Task: estimate the RPBE//rev-vdW-DF2 result for the reaction SiH2SiH2* → 2 SiH2* on Si-terminated ZrSi2(021) (axes c < a < b) (remark: not checked against measurements).
Answer: reaction energy (each species adsorbed separately) 0.29 eV

Q: What does optB88-vdW//rev-vdW-DF2 give for Al(N(CH₃)₂)2(ads) + ZrI₄(ads) → Al(N(CH₃)₂)2I(ads) + ZrI₃(ads) on Al-terminated D0₂₃-ZrAl₃(110) (remark: this method puts whole depositions too far uphill)?
A: The reaction energy (each species adsorbed separately) is 0.10 eV.

Task: estimate the DFT-r2SCAN result for interstitial O near the interface of SiO2 on the polar faces of 4H-SiC (7.2 Å into the 4H-SiC from interface 1, the Si face, (0001), of 4H-SiC against SiO2, bonded to 1 C + 2 Si at charge +2, bonded to 4 Si at charge -2) (remark: one site in one model; shallow levels aren't counted).
Answer: stable charge with the Fermi level at the VBM of 4H-SiC 0.00 e and stable charge with the Fermi level at the CBM of 4H-SiC -2 e

Task: estimate the DFT-r2SCAN result for rock-salt ZnO with 8.33% In substitution and 4.17% compensating cation vacancies (both per cation site) (stress-free, one quasi-random Zn42In4O48 cell) (remark: the same calculation in r2SCAN+rVV10 missed its lab check).
Answer: energy relative to the wurtzite phase 127.1 meV per formula unit